Computed values

monoclinic LuY3O3S3 (space group Pm) | RPBE (remark: doubtful: it includes the strain energy of another functional's geometry) | formation energy referenced to the Pm phases of Y4O3S3 and Lu4O3S3 4.605 meV atom⁻¹